At the r2SCAN level, a Ga atom (bonded to 5 O at 1.84 to 2.10 Å) in amorphous In-Ga oxide (In:Ga = 1:5) (defect-free, quenched sample 6) (remark: such values missed their lab check; a learned potential made the glass) shows a NQCC C_Q for Ga-71 of -14.4 MHz and a quadrupolar asymmetry parameter η_Q of 0.74.

According to HSE06 on r²SCAN geometries, a Ga atom (bonded to 4 O; 3.50 Å from the defect) at interstitial H (charge +1; as a hydroxyl; nearest metals Ga at 2.4 Å, Ga at 2.5 Å, Zn at 2.5 Å, Ga at 2.6 Å and Ga at 3.4 Å) in amorphous Ga-Zn-O with Ga:Zn = 2:1 (remark: such values missed their lab check; a learned potential made the glass; includes a lasting rearrangement of the glass) has a NQCC C_Q for Ga-71 of -7.1 MHz.

At the r2SCAN level, a Ga atom (bonded to 5 O at 1.82 to 2.31 Å) in amorphous Ga-Zn-O with Ga:Zn = 5:1 (pristine structure from quench run 4) (remark: such values missed their lab check; a learned potential made the glass) shows a NQCC C_Q for Ga-71 of 23.6 MHz and a quadrupolar asymmetry parameter η_Q of 0.23.

At the r2SCAN level, a Ga atom (bonded to 4 O; to 5 O without the defect; 2.82 Å from the defect) at interstitial H (charge -1; as H on metal; nearest metals Ga at 1.6 Å, In at 2.1 Å, Ga at 2.8 Å, Ga at 2.8 Å and Ga at 2.8 Å) in amorphous In-Ga-O with In:Ga = 1:2 (remark: such values missed their lab check; a learned potential made the glass; usually not the lowest form at this charge) shows a NQCC C_Q for Ga-71 of 19.4 MHz and a quadrupolar asymmetry parameter η_Q of 0.57.

According to r2SCAN, a Ga atom (bonded to 5 O at 1.87 to 1.98 Å) (the lower in coupling of 2 such) in amorphous Ga2O3 (defect-free, quenched sample 6) (remark: such values missed their lab check; a learned potential made the glass) has a NQCC C_Q for Ga-71 of -15.1 MHz and a quadrupolar asymmetry parameter η_Q of 0.75.